According to r2SCAN+D4, for the best-conducting or the mean polarisation, Ti₃Se₂S₄ (C2/m) has a ħω at interband Im ε = 1 (best-conducting or mean polarization) of 0.41 eV.
At the r2SCAN+rVV10, for the best-conducting or the mean polarisation level, InSb₂Te₄ (R3̄m) (wavelength: 633, thickness: 10) shows a ħω at interband Im ε = 1 (best-conducting or mean polarization) of 0.33 eV.
According to r2SCAN, for the best-conducting or the mean polarisation, Sc₃Se₄ (R3m) has a ħω at interband Im ε = 1 (best-conducting or mean polarization) of 0.57 eV.
According to r2SCAN, for the best-conducting or the mean polarisation, Ca4LaTe5 (I4/m) has a ħω at interband Im ε = 1 (best-conducting or mean polarization) of 0.45 eV and a lowest plasmon resonance energy (max-conductivity or avg. polarization) of 0.98 eV.
At the r2SCAN+rVV10, for the best-conducting or the mean polarisation level, LiLa3Se4 (Pm-3m) shows a ħω at interband Im ε = 1 (best-conducting or mean polarization) of 1.11 eV.
At the r2SCAN, for the best-conducting or the mean polarisation level, δ′-NbN (P63/mmc) shows a ħω at interband Im ε = 1 (best-conducting or mean polarization) of 0.59 eV.
According to r2SCAN, for the best-conducting or the mean polarisation, Cr₂ZnTe₄ (Fd3̄m) has a ħω at interband Im ε = 1 (best-conducting or mean polarization) of 0.95 eV.
According to r2SCAN, for the best-conducting or the mean polarisation, LaTe₂ (lanthanum ditelluride) (Pma2) has a ħω at interband Im ε = 1 (best-conducting or mean polarization) of 0.53 eV.
At the r2SCAN, for the best-conducting or the mean polarisation level, AuThSi (P6̄m2) shows a ħω at interband Im ε = 1 (best-conducting or mean polarization) of 0.56 eV.
According to r2SCAN, for the best-conducting or the mean polarisation, Nb₅Ba₂O₉ (P4/mmm) has a ħω at interband Im ε = 1 (best-conducting or mean polarization) of 0.57 eV.
According to r2SCAN, for the best-conducting or the mean polarisation, GaY₃N (Pm3̄m) has a ħω at interband Im ε = 1 (best-conducting or mean polarization) of 1.06 eV and a lowest plasmon resonance energy (max-conductivity or avg. polarization) of 0.72 eV.
At the r2SCAN+rVV10, for the best-conducting or the mean polarisation level, InBi₄Se₇ (P3̄m1) shows a ħω at interband Im ε = 1 (best-conducting or mean polarization) of 0.36 eV.
According to r2SCAN+rVV10, for the best-conducting or the mean polarisation, In₃Te₂Se₂ (R3̄m) has a ħω at interband Im ε = 1 (best-conducting or mean polarization) of 0.81 eV.
At the r2SCAN, for the best-conducting or the mean polarisation level, V₄RbO₁₀ (C2/m) shows a ħω at interband Im ε = 1 (best-conducting or mean polarization) of 0.81 eV and a lowest plasmon resonance energy (max-conductivity or avg. polarization) of 0.62 eV.
At the r2SCAN, for the best-conducting or the mean polarisation level, Sc3Te4 (R3m) shows a ħω at interband Im ε = 1 (best-conducting or mean polarization) of 0.44 eV.
According to r2SCAN, for the best-conducting or the mean polarisation, CuCaP (P6₃/mmc) (wavelength: 827, thickness: 10) has a ħω at interband Im ε = 1 (best-conducting or mean polarization) of 1.80 eV.